First-principles data

PBEsol at r2SCAN's lattice gives the C_O–Sn_Hf complex in monoclinic HfO2 (charge +2, at a 3-fold site of O, C1 symmetry) a ⟨d(C–O)⟩ over 2 O neighbors of the defect C of 1.413 Å. DFT (r2SCAN) predicts that a C_i center in monoclinic ZrO2 in P21/c, No. 14 (charge +2, C1 symmetry) has a ⟨d(C–O)⟩ over 2 O neighbors of the defect C of 1.316 Å and a total spin moment m_spin of 0 μB. HSE06 at r2SCAN's lattice predicts that the C_O–C_Si complex in α-quartz SiO2 (charge +2, C1 symmetry) has a mean separation of one of the defect's two carbon atoms from 2 neighbouring oxygen atoms of 1.250 Å and a shortest C–O bond length at the defect of 1.242 Å. PBEsol at r2SCAN's lattice gives the Al_In–C_O complex in c-In2O3 (charge +4, C1 symmetry) (remark: further local modes may be missing) a ⟨d(C–O)⟩ over 2 O neighbors of the defect C of 1.283 Å and a ⟨d(Al–O)⟩ over 3 O neighbors of the defect Al of 1.779 Å.